Computed values

Within r2SCAN+rVV10, P-4m2 AlInAs2(100) [zincblende (110)] on Pnnm RuSb2(010) is found to have an ideal work of separation (W_sep) of 1.40 J m⁻², a shortest film–substrate distance of 2.58 Å and a dipole potential step across the interface of 0.202 eV.

cubic TiC(100) covered by tetragonal TaMoN(001) was studied in r2SCAN+rVV10, where its ideal work of separation (W_sep) equals 4.40 J m⁻², its shortest film–substrate distance equals 2.16 Å and its Φ(TaMoN) − Φ(TiC) equals -1.78 eV.

hexagonal CdSe(10-10) covered by orthorhombic Ag2GeS3(100) was studied in r2SCAN+rVV10, where its ideal work of separation (W_sep) equals 0.331 J m⁻², its shortest film–substrate distance equals 2.65 Å and its dipole potential step across the interface equals 0.00943 eV.

Within r2SCAN+rVV10, P4/mmm PdHg(101) on P63/mmc Mg(10-11), fit 4 is found to have an ideal work of separation (W_sep) of 2.17 J m⁻², a shortest film–substrate distance of 2.59 Å and a Φ(PdHg) − Φ(Mg) of 0.895 eV.

tetragonal CuInS2(103) covered by orthorhombic RuP2(010) was studied in r2SCAN+rVV10, where its ideal work of separation (W_sep) equals 1.16 J m⁻², its shortest film–substrate distance equals 2.18 Å and its dipole potential step across the interface equals -0.301 eV.

Within r2SCAN+rVV10, Pt(001) bonded to ZrSiO4(100) (remark: this method failed a lab check: a work of adhesion's change between two substrates) is found to have a separation work of 1.13 J m⁻², an interfacial work of adhesion (bounded above by 2γ of the metal) of 1.13 J m⁻² and a wetting angle θ of 123 °.

trigonal CaMg2As2(0001) covered by cubic GaSb(111)A was studied in r2SCAN+rVV10, where its ideal work of separation (W_sep) equals 1.01 J m⁻², its shortest film–substrate distance equals 2.57 Å and its dipole potential step across the interface equals 0.989 eV.

Within r2SCAN+rVV10, I4/mmm Rb2HgO2(001) on Pm-3m SrTiO3(100) is found to have an ideal work of separation (W_sep) of 1.49 J m⁻², a shortest film–substrate distance of 2.17 Å and a dipole potential step across the interface of -4.90 eV.

Within r2SCAN+rVV10, Fm-3m Pt(111) on P3121 IrGe4(0001) is found to have an ideal work of separation (W_sep) of 3.31 J m⁻² and a shortest film–substrate distance of 2.35 Å.

Fm-3m Ac(110) on P-4m2 Ga2AsP(100) [zincblende (110)], fit 4 was studied in r2SCAN+rVV10 (remark: this method failed a lab check: work of separation), where its ideal work of separation (W_sep) equals 2.00 J m⁻².

tetragonal TeO2(101) covered by rhombohedral Fe2O3(0001) was studied in r2SCAN+rVV10, where its ideal work of separation (W_sep) equals 1.32 J m⁻², its shortest film–substrate distance equals 1.91 Å and its dipole potential step across the interface equals -0.0710 eV.

R-3m Bi3Se4(0001) on P4/mmm CoPt(100) was studied in r2SCAN+rVV10, where its ideal work of separation (W_sep) equals 1.83 J m⁻², its shortest film–substrate distance equals 2.39 Å and its Φ(Bi3Se4) − Φ(CoPt) equals 0.101 eV.

Within r2SCAN+rVV10, P-3m1 PtS2(0001) on Fd-3m Ge(111) is found to have an ideal work of separation (W_sep) of 0.672 J m⁻², a shortest film–substrate distance of 2.51 Å and a dipole potential step across the interface of 0.311 eV.

Within r2SCAN+rVV10, orthorhombic Ag3PS4(110) covered by hexagonal GaN(10-10) is found to have an ideal work of separation (W_sep) of 0.943 J m⁻², a shortest film–substrate distance of 2.14 Å and a dipole potential step across the interface of -0.152 eV.

Within r2SCAN+rVV10, cubic Ni(100) covered by W(100) (Pm-3n) is found to have an ideal work of separation (W_sep) of 6.09 J m⁻², a shortest film–substrate distance of 2.39 Å and a Φ(W) − Φ(Ni) of 0.199 eV.

tetragonal Pb2ZrTiO6(110) [perovskite (100)] covered by cubic AlAs(110), fit 2 was studied in r2SCAN+rVV10, where its ideal work of separation (W_sep) equals 1.25 J m⁻², its shortest film–substrate distance equals 1.76 Å and its dipole potential step across the interface equals 2.03 eV.

Fm-3m Pt(111) on Cmcm Hf3AlN(001) was studied in r2SCAN+rVV10, where its ideal work of separation (W_sep) equals 5.41 J m⁻², its shortest film–substrate distance equals 2.38 Å and its Φ(Pt) − Φ(Hf3AlN) equals 1.77 eV.

P21/m TiS3(001) on Fm-3m HfO2(110) was studied in r2SCAN+rVV10, where its ideal work of separation (W_sep) equals 0.659 J m⁻², its shortest film–substrate distance equals 2.87 Å and its dipole potential step across the interface equals -0.606 eV.

Pnma Ru4Si3(001) on R-3m Sb(01-15) was studied in r2SCAN+rVV10, where its ideal work of separation (W_sep) equals 1.64 J m⁻², its shortest film–substrate distance equals 2.57 Å and its Φ(Ru4Si3) − Φ(Sb) equals 0.401 eV.

Within r2SCAN+rVV10, hexagonal K3Sb(10-11) covered by orthorhombic FeSe2(010), fit 2 is found to have an ideal work of separation (W_sep) of 0.721 J m⁻², a shortest film–substrate distance of 2.62 Å and a dipole potential step across the interface of 2.66 eV.

tetragonal BaTiO3(100) covered by cubic CuI(110) was studied in r2SCAN+rVV10, where its ideal work of separation (W_sep) equals 0.549 J m⁻², its shortest film–substrate distance equals 1.88 Å and its dipole potential step across the interface equals 0.791 eV.

Within r2SCAN+rVV10, Im-3m Li(110) on Pnma PdSi(011) is found to have an ideal work of separation (W_sep) of 2.25 J m⁻², a shortest film–substrate distance of 2.41 Å and a Φ(Li) − Φ(PdSi) of -1.54 eV.

cubic Al(100) covered by tetragonal Mn2Au(110), fit 4 was studied in r2SCAN+rVV10, where its ideal work of separation (W_sep) equals 2.64 J m⁻², its shortest film–substrate distance equals 2.58 Å and its Φ(Mn2Au) − Φ(Al) equals 0.337 eV.

Within r2SCAN+rVV10, orthorhombic YF3(010) covered by rhombohedral CdCN2(01-12) is found to have an ideal work of separation (W_sep) of 0.565 J m⁻², a shortest film–substrate distance of 2.30 Å and a dipole potential step across the interface of -0.418 eV.

cubic Ti2C(110) covered by tetragonal In(101) was studied in r2SCAN+rVV10, where its ideal work of separation (W_sep) equals 3.38 J m⁻², its shortest film–substrate distance equals 2.91 Å and its Φ(In) − Φ(Ti2C) equals 0.419 eV.

Within r2SCAN+rVV10, Fm-3m Co(111) on Fm-3m Pd(111), fit 3 is found to have an ideal work of separation (W_sep) of 4.45 J m⁻², a shortest film–substrate distance of 2.39 Å and a Φ(Co) − Φ(Pd) of -0.0551 eV.

Within r2SCAN+rVV10, Mo(110) bonded to InTaO4(−111) (remark: this method failed a lab check: a work of adhesion's change between two substrates) is found to have a separation work of 2.22 J m⁻², an interfacial work of adhesion (bounded above by 2γ of the metal) of 2.22 J m⁻² and a wetting angle θ of 110 °.

tetragonal HfO2(001) covered by orthorhombic Sr2GeSe4(100) was studied in r2SCAN+rVV10, where its ideal work of separation (W_sep) equals 0.557 J m⁻², its shortest film–substrate distance equals 2.45 Å and its dipole potential step across the interface equals -1.50 eV.

R-3m MgAl2Se4(0001) on P42/mnm TiO2(110) was studied in r2SCAN+rVV10, where its ideal work of separation (W_sep) equals 0.260 J m⁻², its shortest film–substrate distance equals 3.07 Å and its dipole potential step across the interface equals -0.363 eV.

Pm-3n Mo3Si(100) on P63/mmc V2AlC(0001) was studied in r2SCAN+rVV10, where its ideal work of separation (W_sep) equals 5.16 J m⁻², its shortest film–substrate distance equals 2.52 Å and its Φ(Mo3Si) − Φ(V2AlC) equals -0.212 eV.

hexagonal CuScO2(11-20) covered by cubic ZnSe(100) was studied in r2SCAN+rVV10, where its ideal work of separation (W_sep) equals 0.991 J m⁻², its shortest film–substrate distance equals 1.97 Å and its dipole potential step across the interface equals 1.33 eV.

Within r2SCAN+rVV10, P63mc Ru7B3(10-10) on I41/amd YSi2(001) is found to have an ideal work of separation (W_sep) of 4.30 J m⁻², a shortest film–substrate distance of 2.10 Å and a Φ(Ru7B3) − Φ(YSi2) of 0.277 eV.